Crystal	Symmetry	Method	Result
Rh₆CaSi₃As	P6̄m2	r²SCAN	electronic DOS at the Fermi energy 0.33 per eV per atom
TiCuF₆	P1̄	r²SCAN+U	volume per atom 12.7 A^3/atom